Calculated properties

The (100) surface of YB2C (space group Pbam) (10.0 Å film) was studied in DFT-r2SCAN, where its γ$_{surf}$ equals 2.47 J/m2.

the HgZn$_2$Te$_3$(010) surface (space group Cc) (6.6 Å film) was studied in r2SCAN+SOC (remark: doubtful: it includes the strain energy of another functional's geometry), where its γ$_{surf}$ equals 0.25 J/m2.

the MgGa$_5$(110) surface (space group C2/m) (14.7 Å film) was studied in DFT-r2SCAN (remark: doubtful: it includes the strain energy of another functional's geometry), where its γ$_{surf}$ equals 0.49 J/m2.

the RhAuIn$_4$(101) surface (space group P4/mmm) (14.8 Å film) was studied in DFT-r2SCAN, where its γ$_{surf}$ equals 0.81 J/m2.

the Mg$_2$IrZn$_2$(001) surface (space group C2/c) (9.9 Å film) was studied in PET-OMAD-S (machine-learned potential), where its γ$_{surf}$ equals 1.32 J/m2.

The (11-20) surface of Ru2RhCo3 (space group P3m1) (3.9 Å film) was studied in MACE-MPA-0 (machine-learned potential), where its γ$_{surf}$ equals 2.59 J/m2.

Within DFT-HSE06, the VMoC(11$\bar{2}$0) surface (space group P3m1) (4.4 Å film) (remark: doubtful: it includes the strain energy of another functional's geometry) is found to have a γ$_{surf}$ of 3.52 J/m2.

the ScGaO$_3$(001) surface (space group C2/c) (10.6 Å film) was studied in TM (remark: doubtful: it includes the strain energy of another functional's geometry), where its γ$_{surf}$ equals 1.48 J/m2.

the NbPtGe(010) surface (space group P2$_1$/m) (7.8 Å film) was studied in HSE03 (remark: doubtful: it includes the strain energy of another functional's geometry), where its γ$_{surf}$ equals 1.95 J/m2.

Within DFT-PBEsol, the MgZr$_2$N$_3$(001) surface (space group Pnma) (4.8 Å film) is found to have a γ$_{surf}$ of 2.83 J/m2.

the RuRhTe$_4$(001) surface (space group P2$_1$/c) (12.8 Å film) was studied in DFT-PBEsol, where its γ$_{surf}$ equals 0.77 J/m2.

the CoVO$_4$(100) surface (space group C2/m) (16.6 Å film) was studied in PET-OMat-S (machine-learned potential), where its γ$_{surf}$ equals 0.71 J/m2.